Calculated properties

TiN(111)/orthorhombic Hf0.5Zr0.5O2/TiN(111) stack with 5.6 additional O atoms per nm², added O atom (bonded to 4 Ti at 1.91 to 2.00 Å; 2.6 Å into the electrode from the electrode's outer plane that the polarization points towards) at interstitial O (2.6 Å into the electrode from the electrode's outer plane that the polarization points towards) in a stack
functional: LAK ΔSCF on r2SCAN geometries
remark: atoms' shifts narrowly missed their lab check; one small model of the interface; the oxide has a head-to-head domain wall; the shift's zero is unsure by a few tenths of an eV; includes this model's interface dipole
core-level O 1s binding-energy shift (relative to the mean line 3 to 5.5 Å from the metal in the orthorhombic Hf0.5Zr0.5O2 without the defect): -1.69 eV

non-crystalline Al2O3 layer over a non-crystalline InGaZnO4 underlayer, O atom (bonded to 1 H at 0.98 Å, 1 Ga at 1.88 Å and 1 Zn at 2.02 Å; bonded to the added H; 2.2 Å into the amorphous InGaZnO4 from the interface) at Si on Ga's site with added H (charge +2; 2.2 Å into the amorphous InGaZnO4 from the interface) in a stack
functional: PBEsol ΔSCF on HSE06 geometries
remark: atoms' shifts narrowly missed their lab check; one small model of the interface; includes a wider rearrangement of the stack
O 1s CLS vs. the same atom with the defect absent: 1.64 eV
O 1s chemical shift due to initial-state effects, relative to the same atom in the defect-free system: 0.91 eV
final-state contribution to the O 1s core-level shift relative to the same atom without the defect: 0.73 eV

amorphous form of InGaZnO4, O atom (neighbours Ga at 1.91 Å (which has 4 O), Zn at 1.93 Å (4 O), Zn at 2.13 Å (4 O), In at 2.18 Å (3 O); 2.52 Å from the defect) at an O vacancy (charge 0; the missing O was bonded to 3 In and 1 Zn; nearest metals In at 1.3 Å, In at 2.1 Å, Zn at 2.2 Å, In at 2.9 Å and Ga at 3.0 Å)
functional: LAK ΔSCF on r2SCAN geometries
remark: not checked against measurements; a learned potential made the glass
O 1s core-level shift (CLS) from the mean O binding energy in the pristine film: 0.25 eV

rhombohedral AlLaO3 (R-3c, No. 167), aluminum monovacancy, charge -3, atom: O with 1 Al at 1.81 Å and 4 La at 2.39 to 2.73 Å, 2.1 Å from the defect
functional: PBEsol ΔSCF on r2SCAN geometries
remark: such values missed their lab check
O 1s core-electron binding energy shift (ΔCEBE) relative to the pristine lattice: -1.13 eV

bare RuAl(110), O atom (bonded to C; one of 2 alike) of intact adsorbed Cr(CO)6, coverage 1.00 per nm²
functional: PBEsol ΔSCF on r2SCAN+rVV10 geometries
remark: not checked against measurements; at best metastable, as a reacted form is lower; a charge-transfer final state, so the main line may lie higher
O 1s BE shift (after adding the work function of the surface without adsorbates, reference: O attached to C in Cr(CO)6 vapor): -3.03 eV

single-layer MoS2 with an amorphous Al2O3 overlayer, O atom (bonded to 1 H at 0.96 Å and 2 Al at 1.82 to 1.88 Å; 0.5 Å from the defect's centre; 1.9 Å into the amorphous Al2O3 from the interface) at an O dangling bond (backed by two Al) with added H (charge 0; 1.7 Å into the amorphous Al2O3 from the interface) in a stack
functional: HSE06 ΔSCF on HSE06+D3(BJ) geometries
remark: atoms' shifts narrowly missed their lab check; one small model of the interface; includes a wider rearrangement of the stack
O 1s CLS vs. the same atom with the defect absent: -0.11 eV

amorphous In-Ga-Zn oxide (In:Ga:Zn = 1:3:2), O atom (neighbours Ga at 1.80 Å (which has 4 O), Ga at 1.83 Å (4 O), Ga at 2.34 Å (5 O); 2.99 Å from the defect) at an O vacancy (charge +2; the missing O was bonded to 1 Ga and 2 Zn; nearest metals Zn at 2.4 Å, Zn at 2.6 Å, Ga at 2.8 Å, Ga at 3.4 Å and Ga at 3.4 Å)
functional: LAK ΔSCF on r2SCAN geometries
remark: not checked against measurements; a learned potential made the glass; without the cell's charged background, about 0.2 eV higher per unit of positive charge
O 1s core-level shift (CLS) from the mean O binding energy in the pristine film: 0.02 eV

amorphous Ga-Zn oxide (Ga:Zn = 1:1), O atom (neighbours Ga at 1.82 Å (which has 4 O), Ga at 1.94 Å (3 O), Ga at 1.96 Å (5 O); 2.8 Å from the defect) at an O vacancy (charge 0; the missing O was bonded to 3 Ga; nearest metals Ga at 1.5 Å, Ga at 1.7 Å, Ga at 2.7 Å, Zn at 3.1 Å and Zn at 3.2 Å)
functional: HSE06 ΔSCF on r2SCAN geometries
remark: not checked against measurements; a learned potential made the glass
O 1s core-level shift (CLS) from the mean O binding energy in the pristine film: 0.14 eV

amorphous oxide with a metal composition of In:Ga:Zn = 1:1:4, O atom (of a hydroxyl; neighbours Zn at 2.07 Å (which has 4 O), In at 2.22 Å (5 O); H at 0.998 Å; 1.0 Å from the defect) at interstitial H (charge +1; as a hydroxyl; nearest metals Zn at 2.5 Å, In at 2.6 Å, Ga at 2.7 Å, In at 2.8 Å and Zn at 2.9 Å)
functional: HSE06 ΔSCF on r2SCAN geometries
remark: a learned potential made the glass; without the cell's charged background, about 0.2 eV higher per unit of positive charge
O 1s core-level shift (CLS) from the mean O binding energy in the pristine film: 0.24 eV

non-crystalline HfO2 layer over a non-crystalline SiO2 underlayer, O atom (bonded to 1 Si at 1.63 Å and 2 Hf at 2.13 to 2.20 Å; 4.6 Å from the defect's centre; 1.0 Å into the amorphous HfO2 from the interface) at an O vacancy (charge -1; spin moment 1 μB; 3.1 Å into the amorphous SiO2 from the interface) in a stack
functional: HSE06 ΔSCF
remark: atoms' shifts narrowly missed their lab check; one small model of the interface; the mean of any spin-split line
O 1s CLS vs. the same atom with the defect absent: -0.35 eV

amorphous oxide with a metal composition of In:Ga:Zn = 3:1:1, O atom (of a hydroxyl; neighbours In at 2.12 Å (which has 7 O), In at 2.18 Å (6 O); H at 0.992 Å; 0.99 Å from the defect) at interstitial H (charge +1; as a hydroxyl; nearest metals In at 2.4 Å, In at 2.8 Å, Zn at 2.8 Å, In at 2.8 Å and In at 2.9 Å)
functional: LAK ΔSCF on r2SCAN geometries
remark: a learned potential made the glass; without the cell's charged background, about 0.2 eV higher per unit of positive charge
O 1s core-level shift (CLS) from the mean O binding energy in the pristine film: 1.11 eV

MgO (Fm-3m), interstitial H next to interstitial H, charge 0, atom: O with 1 H at 1.11 Å and 3 Mg at 1.92 to 1.93 Å, 1.1 Å from the defect
functional: PBEsol ΔSCF on r2SCAN geometries
remark: such values missed their lab check
O 1s core-electron binding energy shift (ΔCEBE) relative to the pristine lattice: -0.20 eV

SiO2 (amorphous, 4.1 surface OH per nm²), O atom (in a molecule with no bond to the surface; bonded to 2 H; accepting an H bond from O, donating an H bond to O) of intact adsorbed H2O, coverage = 0.69/nm2
functional: r2SCAN ΔSCF on r2SCAN+rVV10 geometries
remark: not checked against measurements; one small patch, and a learned potential made the glass; the surface is metastable, as it has a lower form
O 1s BE shift from O with 2 bonded H neighbors in H2O vapor: -0.72 eV
O 1s BE shift, initial-state part (reference: O bonded to 2 H in gas-phase H2O): 0.75 eV
final-state component ΔE_final of the O 1s shift from O bonded to 2 H in H2O gas: -1.47 eV

Ir(111) with one fcc-bound O atom per four top-layer Ir atoms (2×2 periodicity), O atom (bonded to H and C, and to Ir of the surface; donating an H bond to O) of intact adsorbed MeOH, coverage = 0.98/nm2
functional: r2SCAN ΔSCF on r2SCAN+rVV10 geometries
remark: not checked against measurements
core-level O 1s binding-energy shift (relative to O bonded to H and C in gaseous MeOH, after adding the adsorbate-free surface's work function): -0.38 eV
initial-state part of the O 1s shift (relative to O bonded to H and C in gaseous MeOH, after adding the adsorbate-free surface's work function): 2.96 eV
final-state (screening) part of the O 1s shift (relative to O bonded to H and C in gaseous MeOH, after adding the adsorbate-free surface's work function): -3.34 eV

cubic Y2O3 (Ia-3), interstitial O next to interstitial O, charge -2, atom: O with 1 O at 1.49 Å and 3 Y at 2.21 to 2.40 Å, part of the defect
functional: HSE06 ΔSCF on r2SCAN geometries
remark: such values missed their lab check
O 1s core-electron binding energy shift (ΔCEBE) relative to the pristine lattice: 2.28 eV

amorphous SiO2 on amorphous InGaZnO4, O atom (bonded to 1 Ga at 1.89 Å, 2 Zn at 2.03 to 2.14 Å and 1 In at 2.10 Å; 2.7 Å into the amorphous InGaZnO4 from the interface) in a stack
functional: r2SCAN ΔSCF on HSE06 geometries
remark: atoms' shifts narrowly missed their lab check; one small model of the interface
ΔBE(O 1s) vs. the amorphous InGaZnO4 interior mean: 0.92 eV

amorphous Si3N4 surface with 4.3 NH2 and 4.3 NH groups per nm², O atom (bonded to Ru) of intact adsorbed RuO4, coverage = 0.86/nm2
functional: PBEsol ΔSCF on r2SCAN+rVV10 geometries
remark: not checked against measurements; one small patch, and a learned potential made the glass; the surface is metastable, as it has a lower form; a bond of the surface opens; less sure, as electrons probably drifted into a level that the hole pulls down; about the mean of a spin-split line
ΔBE(O 1s) vs. O bonded to Ru in RuO4(g): -5.67 eV

Al2O3/Al0.25Ga0.75N(0001), O atom (bonded to 4 Al at 1.86 to 2.25 Å; 3.2 Å into the amorphous Al2O3 from the interface at the N face (000-1) of Al0.25Ga0.75N) in a stack
functional: r2SCAN ΔSCF on HSE06 geometries
remark: atoms' shifts narrowly missed their lab check; one small model of the interface; the glass has partly ordered
ΔBE(O 1s) vs. the amorphous Al2O3 interior mean: 0.33 eV

4H-SiC with a nitrided SiO2 dielectric on its polar faces, O atom (bonded to 2 Si at 1.63 to 1.64 Å with an angle of 155°; 2.6 Å from the defect's centre; 5.4 Å into the amorphous SiO2 from the interface at the Si face (0001) of 4H-SiC) at an O vacancy (charge 0; 4.6 Å into the amorphous SiO2 from the interface at the Si face (0001) of 4H-SiC) in a stack
functional: HSE06 ΔSCF
remark: atoms' shifts narrowly missed their lab check; one small model of the interface
O 1s BE shift (reference: mean peak position inside the amorphous SiO2, defect absent): -0.29 eV

o-HfO2(100)/a-Al2O3 heterostructure, O atom (bonded to 1 Al at 1.75 Å and 2 Hf at 2.10 to 2.13 Å; at the interface) in a stack
functional: PBEsol ΔSCF on HSE06 geometries
remark: atoms' shifts narrowly missed their lab check; one small model of the interface
O 1s CLS (ref. mean BE inside o-HfO2): -0.06 eV
initial-state part of the O 1s shift (relative to the mean line inside the orthorhombic HfO2): -0.46 eV
final-state (screening) part of the O 1s shift (relative to the mean line inside the orthorhombic HfO2): 0.40 eV

fluorinated monoclinic HfO2(-111) surface (18.3 F/nm²), O atom (bonded to C, and to Hf of the surface) of intact adsorbed HCOOH, coverage = 0.76/nm2
functional: HSE06 ΔSCF on r2SCAN+rVV10 geometries
remark: not checked against measurements; the surface is metastable, as it has a lower form; a bond of the surface opens
ΔBE(O 1s) vs. O bonded to C in HCOOH(g): 0.88 eV

a-Al2O3 with Mo(110) top and bottom electrodes, O atom (bonded to 4 Al at 1.90 to 2.06 Å; 3.7 Å into the amorphous Al2O3 from the electrode's outer plane) in a stack
functional: LAK ΔSCF on r2SCAN geometries
remark: atoms' shifts narrowly missed their lab check; one small model of the interface; the stack has a lower, rebuilt form; the shift's zero is unsure by a few tenths of an eV
O 1s core-level shift with respect to the mean binding energy in a-Al2O3 3–5.5 Å from the metal: 0.23 eV

amorphous oxide with a metal composition of In:Ga:Zn = 1:3:6, O atom (neighbours Zn at 1.88 Å (which has 4 O), Zn at 1.94 Å (3 O), In at 2.11 Å (5 O), Zn at 2.41 Å (5 O); 3.21 Å from the defect) at an O vacancy (charge 0; the missing O was bonded to 1 Ga and 3 Zn; nearest metals Zn at 1.5 Å, Zn at 1.6 Å, Zn at 1.9 Å, Ga at 2.6 Å and Zn at 3.1 Å)
functional: LAK ΔSCF on r2SCAN geometries
remark: not checked against measurements; a learned potential made the glass; includes a lasting rearrangement of the glass
O 1s core-level shift (CLS) from the mean O binding energy in the pristine film: -0.59 eV

non-crystalline ZrO2 layer over a non-crystalline Al2O3 underlayer, O atom (bonded to 3 Zr at 2.09 to 2.20 Å; 3.2 Å from the defect's centre; 2.5 Å into the amorphous ZrO2 from the interface) at an O vacancy (charge +2; 0.3 Å into the amorphous Al2O3 from the interface) in a stack
functional: r2SCAN ΔSCF on HSE06 geometries
remark: atoms' shifts narrowly missed their lab check; one small model of the interface; includes a wider rearrangement of the stack; atoms move off their sites; the defect has rebonded away from its first site; not converged with the cell's size
O 1s BE shift (reference: mean peak position inside the amorphous ZrO2, defect absent): 0.65 eV

zincite (ZnO), zinc-site aluminum, charge +1, atom: O with 1 Al at 1.79 Å and 3 Zn at 2.05 to 2.06 Å, 1.8 Å from the defect
functional: r2SCAN ΔSCF
remark: such values missed their lab check
O 1s core-electron binding energy shift (ΔCEBE) relative to the pristine lattice: 1.01 eV
O 1s BE shift due to initial-state effects, relative to the perfect lattice: 0.76 eV
final-state term of the O 1s CLS (referenced to the defect-free bulk): 0.25 eV

bare amorphous Al2O3, O atom (bonded to 2 H, and to Al of the surface; donating an H bond to O) of intact adsorbed H2O, coverage 0.90 per nm²
functional: HSE06 ΔSCF on r2SCAN+rVV10 geometries
remark: not checked against measurements; one small patch, and a learned potential made the glass; at best metastable, as a reacted form is lower
O 1s BE shift from O with 2 bonded H neighbors in H2O vapor: 0.13 eV

Mo(110) surface with a 1/2 ML (2×1) oxygen overlayer in threefold sites, O atom (bonded to H and C; donating an H bond to O) of intact adsorbed tBuCOOH, coverage = 0.89/nm2
functional: RPBE ΔSCF on r2SCAN+rVV10 geometries
remark: not checked against measurements
core-level O 1s binding-energy shift (relative to O bonded to H and C in gaseous tBuCOOH, after adding the adsorbate-free surface's work function): -1.65 eV

bare TiN(100), O atom (bonded to C; 5.3 Å above the adsorbate-free surface's top heavy atom) of intact adsorbed Mo(CO)6, coverage 0.86 per nm²
functional: RPBE ΔSCF on r2SCAN+rVV10 geometries
remark: not checked against measurements; a charge-transfer final state, so the main line may lie higher
shift in oxygen 1s binding energy, referred to the vacuum level by adding the adsorbate-free surface's work function, from that of oxygen bonded to carbon in molybdenum hexacarbonyl vapor: -3.43 eV

non-crystalline Al2O3 layer over a non-crystalline In3GaZn2O8 underlayer, O atom (bonded to 1 H at 1.00 Å and 2 Al at 1.80 to 1.83 Å; bonded to the added H; 2.0 Å into the amorphous Al2O3 from the interface) at an O vacancy with added 2 H (charge +4; 0.3 Å into the amorphous In3GaZn2O8 from the interface) in a stack
functional: HSE06 ΔSCF
remark: atoms' shifts narrowly missed their lab check; one small model of the interface; includes a wider rearrangement of the stack; the passivant doesn't stay bonded at the defect; a lower structure may be missing; includes this model's interface dipole
O 1s BE shift (reference: mean peak position inside the amorphous In3GaZn2O8, defect absent): 3.31 eV

SiO2 on the polar faces of Al0.25Ga0.75N, O atom (bonded to 2 Si at 1.71 to 1.73 Å and 1 Ga at 2.22 Å; 1.4 Å into the amorphous SiO2 from the interface at the metal face (0001) of Al0.25Ga0.75N) in a stack
functional: PBEsol ΔSCF on HSE06 geometries
remark: atoms' shifts narrowly missed their lab check; one small model of the interface
ΔBE(O 1s) vs. the amorphous SiO2 interior mean: 0.30 eV
initial-state contribution to the O 1s core-level shift relative to the mean line inside the amorphous SiO2: 1.19 eV
final-state contribution to the O 1s core-level shift relative to the mean line inside the amorphous SiO2: -0.89 eV

monoclinic Ga2O3, gallium-site silicon, charge +1, on the Ga site with 4 O at 1.84 to 1.87 Å, atom: O with 1 Si at 1.65 Å and 2 Ga at 1.89 to 2.07 Å, 1.7 Å from the defect
functional: PBEsol ΔSCF on r2SCAN geometries
remark: such values missed their lab check
O 1s XPS chemical shift vs. the equivalent site in the defect-free crystal: 1.06 eV
O 1s core-level binding energy shift relative to the average over O sites in the perfect crystal: 1.17 eV

orthorhombic Hf0.5Zr0.5O2 between W(001) electrodes with 6.0 more O per nm², O atom (bonded to 1 Hf at 2.09 Å and 2 W at 2.09 to 2.14 Å; 1.4 Å outside the electrode's outer plane that the polarization points away from) in a stack
functional: PBEsol ΔSCF on r2SCAN geometries
remark: atoms' shifts narrowly missed their lab check; one small model of the interface; the stack has a lower, rebuilt form; the shift's zero is unsure by a few tenths of an eV
O 1s core-level shift relative to the mean binding energy in orthorhombic Hf0.5Zr0.5O2 3 to 5.5 Å from the metal: -0.32 eV
initial-state part of the O 1s shift (relative to the mean line 3 to 5.5 Å from the metal in the orthorhombic Hf0.5Zr0.5O2): 0.35 eV
final-state (screening) part of the O 1s shift (relative to the mean line 3 to 5.5 Å from the metal in the orthorhombic Hf0.5Zr0.5O2): -0.67 eV